DFT results

Q: What does r2SCAN+rVV10 on r2SCAN geometries give for the recoil ejection of F from the surface of aminated monoclinic HfO2(001), with 3.8 bridging NH2 and 3.8 bridging OH per nm², then modified (added HF: 0.9 per nm²) (F recoil perpendicular to and away from the surface, site 1.60 Å below the outermost atom, 2 F–Hf surface bonds, cell area 1.06 nm², 0 K) (remark: not checked against measurements)?
A: The energy to remove a neutral F atom to infinity without relaxation is 7.53 eV.